Q: What does GW (G0W0 from HSE06) give for 2H-BaCoO3 (P63/mmc, #194)?
A: The theoretical Eg is 2.65 eV.

Task: estimate the HSE06 result for Sr2CoIrO6 (P-1, #2).
Answer: theoretical Eg 1.32 eV